First-principles data

We ran PBEsol on r2SCAN+rVV10 geometries on an m-ZrO2 (-111) slab in vacuum (P21/c, 6 cation layers) (Lu-doped in the top cation layer, 2 Lu on Zr sites and 1 oxygen vacancy per 44 Å², unpassivated) (remark: not checked against measurements) and found that its solution energy of Lu taking up bixbyite Lu2O3 and giving off monoclinic ZrO2 is -0.064 eV per Lu and its E_vac offset change vs. undoped film (dopant-side face − far face) is -0.77 eV.